Simulation summary

Q: What does PBE0-D3(BJ) give for the gas-phase reaction SiH2Br2 + HF → SiHFBr2 + H2 (remark: not checked against measurements; the barrier from the reactants' complex may be much higher)?
A: The ΔH‡ (298 K), one step, relative to separated reactants is 119.0 kJ/mol and the ΔS‡ (298 K, 1 bar), one step, relative to separated reactants is -130 J/(mol K).

Q: What does rev-vdW-DF2//r²SCAN+rVV10 give for the reaction H2(g) → H* + H* (dissociative adsorption; H goes to the In adatom and H to the In rest atom) at an adatom and the nearest rest atom (bare In and bare In) on clean InN(0001) with a 2×2 In-adatom reconstruction (1.30 nm² surface cell) (remark: r2SCAN+rVV10 missed its lab check on barriers; the path was followed in a higher electronic state)?
A: The surface reaction barrier from the adsorbed reactant, E_act is 0.60 eV, the reverse activation energy is 1.03 eV and the overall energy barrier (largest rise from any state to a later one) is 0.60 eV.

Task: estimate the ωB97M-V without VV10//ωB97X-D3(BJ) result for gaseous GaH2Br (name: bromodihydridogallium) (remark: not checked against measurements).
Answer: isotropic static electronic polarizability 7.78 Å3

Task: estimate the ωB97M-V//r²SCAN+rVV10 result for InMe3 adsorbed on amorphous Si2N2O with 1.7 NH2, 3.4 OH and 3.4 NH per nm² (undissociated, 0.85 molecules/nm²) (remark: not checked against measurements; one small patch, and a learned potential made the glass; the surface is metastable, as it has a lower form).
Answer: adsorbate binding energy Eb (more negative = stronger binding) -1.01 eV

Q: What does r²SCAN ΔSCF give for a Ga atom (neighbours O at 1.81, 1.82, 1.88 and 1.90 Å; nearest metal Zn at 3.01 Å; 2.41 Å from the defect) at interstitial H (charge +1; as a hydroxyl; nearest metals Ga at 2.4 Å, Zn at 2.7 Å, Zn at 2.9 Å, Zn at 2.9 Å and Ga at 3.1 Å) in low-density a-InGaZnO₄ model with ρ = 5.24 g·cm⁻³ (remark: not checked against measurements; a learned potential made the glass; without the cell's charged background, about 0.2 eV higher per unit of positive charge)?
A: The gallium 2p core-level binding energy minus its mean value in the film without defects is 0.17 eV.

Task: estimate the r²SCAN+rVV10 result for the reaction C2H5O* + H2O → EtOH + OH* at a full inhibitor layer of ethanol (bound by EtOH + OH* → C2H5O* + H2O; 5.9 per nm²) on a-HfO₂ with an OH site density of 6.7 sites/nm² (1.19 nm² supercell) (remark: one patch of a glass that a learned potential made; the reference surface relaxed to a lower form).
Answer: transition-state Bader charge of the reacting Hf atom 2.75 e and transition-state Bader charge of the reacting H atom 0.62 e

Q: What does r²SCAN+rVV10 give for Er-doped rocksalt AlN with 8.33% of the cation sites substituted (relaxed lattice parameters and positions (zero stress), one Al₄₄Er₄N₄₈ SQS, no configurational averaging) (remark: this method missed its lab check)?
A: The total energy difference with respect to the wurtzite phase is 332.9 meV per formula unit.

Q: What does scalar-relativistic r²SCAN give for an isolated neutral Se–Sb atom pair (lowest-lying electronic state obtained)?
A: The HOMO energy at 0.3 Å is -3.18 eV, the HOMO energy at 0.35 Å is -2.09 eV, the HOMO energy at 0.4 Å is -1.44 eV, the HOMO energy at 0.45 Å is -3.12 eV, the HOMO energy at 0.5 Å is -3.13 eV and the HOMO energy at 0.6 Å is -2.83 eV.